DFT results

Task: estimate the r2SCAN ΔSCF on r2SCAN+rVV10 geometries result for a surface Zn atom (bonded to 3 O, and to Cl of the adsorbate; 1.6 Å below the adsorbate-free surface's top heavy atom) beside intact adsorbed TiCl4 on bare amorphous InGaZnO4 (coverage 0.86 per nm²) (remark: its lab check passed, but had no case like this; one small patch, and a learned potential made the glass; its calibration, in a metal, may not carry over).
Answer: Zn 2p3/2 core-level binding energy (CLBE, from the surface's pre-adsorption vacuum level, aligned to one measured peak) 1027.67 eV